DFT results

formula, space group, system, functional, remark, result
rock salt scandium nitride, -, "(001) surface plane, t_film = 18.0 Å", PBEsol, -, mean distance to the nearest neighbour 2.202 Å; distance between the film's outermost nuclei 15.53 Å; shortest distance between two atoms 2.162 Å
Mg2AsI, "P3m1, #156", "(11-20) surface plane, t_film = 6.2 Å", PBEsol, -, ionization potential 4.88 eV
BiSbSeTe2, "P2/m, #10", "nanosheet, layer count 2", PBE+D3, -, electron affinity 4.46 eV
CdHgZnTe3, "Cm, #8", -, MACE-MPA-0 (machine-learned potential), -, bulk modulus 37 GPa
YSc2N3, "Pmmm, #47", "Mg atom occupying an Y lattice site, 1/4 substitution", PBE, -, theoretical widest gap near the Fermi level 0.222 eV; theoretical gap between filled and empty levels 0.000 eV
Pt3TeSe5, "P31m, #157", -, r2SCAN, -, density of states within about 0.4 eV of the Fermi level 0.263 states/eV per atom
2H-aluminum phosphide, -, "neutral H interstitial, 36-atom supercell, Al-rich conditions", PBEsol, doubtful, formation energy 1.91 eV
AlGaO3, "R3c, #161", "neutral Ga-on-Al antisite, supercell size: 40 atoms, reference: pure elements", LDA, -, formation energy 3.18 eV
kieserite-type MgH2SeO5, "C2/c, #15", -, PBE, -, volume 11.3 Å³ per atom
ilmenite-type nickel(II) titanate, -, "(0001) surface plane, t_film = 4.5 Å", PBEsol, -, mean distance to the nearest neighbour 1.815 Å; distance between the film's outermost nuclei 3.269 Å; shortest distance between two atoms 1.766 Å
Hf2TiC3, "P-3m1, #164", "Zr atom occupying a Ti lattice site, 1/4 substitution", LAK, doubtful: it includes the strain energy of another functional's geometry, substitution energy -0.02 eV
hcp lutetium, -, "(0001) surface plane, t_film = 16.4 Å", PBE, -, surface energy 1.16 J/m²